With r2SCAN, we obtain for Sc₂MnGa₈ intermetallic (P4/mmm, #123) a log moment slope with log volume of 1.38 and a hydrostatic bulk modulus of 81.8 GPa. Calculations on SrSiO₃ (P2₁2₁2₁, #19) with r2SCAN yield an energy above hull of 45 meV/atom, a cohesive energy of 6.22 eV/atom and a density of 3.82 g/cm³. In the lab, SrSiO3 (hexagonal SrSiO3) shows a density of 3.65 g/cm³ (single crystal). Calculations on SrCu₂S₂ (strontium copper sulfide) (Fddd, #70) with r2SCAN yield a volume of 18.9 Å³ per atom. With r2SCAN+rVV10, we obtain for C₉H₉NO₂S (P1̄, #2) a bulk over shear modulus of 2.45, a longitudinal sound speed of 3.73 km/s, a transverse sound speed of 1.92 km/s, a mean sound speed of 2.15 km/s, a Debye temperature of 298 K and a minimum lattice thermal conductivity of 0.92 W/(m K). With r2SCAN+rVV10, we obtain for Y₃MnTe (yttrium manganese telluride) (P2₁/m, #11) a log moment slope with log volume of 0.78 and a hydrostatic bulk modulus of 57.1 GPa. With r2SCAN+U, we obtain for FeLiSi₂O₆ (P2₁/c, #14) an elastic constant (C44) of 73.8 GPa, an elastic constant (C55) of 68.3 GPa, an elastic constant (C66) of 76.5 GPa, an elastic constant (C15) of -6.1 GPa, an elastic constant (C25) of -1.7 GPa and an elastic constant (C35) of -22.2 GPa. Calculations on Ni2Pd8Zn (C2/m) with r2SCAN yield a formation energy of -0.12 eV per atom. Calculations on BaAuGaGe2 (I-4m2) with r2SCAN yield a unscreened plasma energy of free electrons of 3.90 eV, a least unscreened plasma energy over polarisations of 3.58 eV, a lowest plasmon of 12.58 eV, a sunlight absorbed by an opaque piece of 42 %, a daylight through a 10 nm film of 20 % and a width of hyperbolic range of 0.00 eV.